Simulation summary

ordered In$_{0.25}$Al$_{0.75}$P$_{0.5}$As$_{0.5}$ (space group Cm, no. 8) / rSCAN / volume: 23 Å³ per atom
beta-As$_2$Te$_3$ (space group R-3m, no. 166), biaxially strained by +1.6% in the (0001) plane, cell otherwise fixed / BEEF-vdW / lowest optical phonon at the zone centre (negative if imaginary): -57.78 cm⁻¹